Simulation summary

- AgCl2Cs (space group No. 205): HSE calculated E_g^dir 4.86 eV
- CoCuF7Rb (space group No. 6): r²SCAN+U calculated E_g^dir 1.72 eV
- CaMn2O4 (space group No. 20): r²SCAN+U+rVV10 calculated E_g^dir 1.32 eV
- Br2Cu2IK (space group No. 115): HSE calculated E_g^dir 2.72 eV
- ferberite (FeWO4) (space group P2/c): r²SCAN+U calculated E_g^dir 1.84 eV
- AsCsRb2 (space group No. 164): HSE calculated E_g^dir 0.70 eV
- Cs2Ba3SnCl4 (space group Immm): HSEsol calculated E_g^dir 0.36 eV, density 3.99 g/cm³, ΔE vs. competing phases 66 meV atom⁻¹
- dilithium metasilicate (Li2SiO3) (space group No. 9): r²SCAN0 calculated E_g^dir 8.59 eV, density 2.59 g/cm³, ΔE vs. competing phases 40 meV atom⁻¹ [observed: Li2SiO3 (Cmc21): density 2.52 g/cm³ (298 K)]
- YOCl (space group R-3m): HSE06+D3 calculated E_g^dir 6.32 eV, density 4.17 g/cm³, ΔE vs. competing phases 9 meV atom⁻¹
- NaIn2Sb (space group P212121): r²SCAN calculated E_g^dir 0.41 eV
- AgBa2O6Sb (space group No. 87): HSE calculated E_g^dir 2.05 eV
- CuCl (space group P63): HSE calculated E_g^dir 3.41 eV [observed: CuCl (F-43m): band gap 3.4 eV (0 K)]
- A-type Y2O3 (space group P-3m1): HSE calculated E_g^dir 6.10 eV [observed: Y2O3 (Ia-3): band gap 5.7 eV]
- Br3CdCs2I (space group No. 11): HSE calculated E_g^dir 4.36 eV
- I6TiV (space group No. 162): r²SCAN+rVV10 calculated E_g^dir 0.69 eV
- AgFHg4O4 (space group No. 2): HSE calculated E_g^dir 2.15 eV
- BiCaLi (space group No. 216): HSE calculated E_g^dir 1.94 eV, density 4.51 g/cm³
- Ag2NaPS4 (space group No. 23): HSE calculated E_g^dir 1.87 eV
- Fe3NiO6 (space group No. 1): r²SCAN+U calculated E_g^dir 0.68 eV
- BaI5Rb3 (space group No. 194): r²SCAN calculated E_g^dir 1.89 eV
- HgMg2P2 (space group No. 166): r²SCANh calculated E_g^dir 2.39 eV, density 4.00 g/cm³, ΔE vs. competing phases 101 meV atom⁻¹
- Li2S4W (space group No. 121): HSE calculated E_g^dir 3.02 eV
- rubidium cobalt trichloride (RbCoCl3) (space group No. 221): r²SCAN+U+rVV10 calculated E_g^dir 3.18 eV
- GeI2La2 (space group No. 164): GGA-PBE calculated E_g^dir 0.42 eV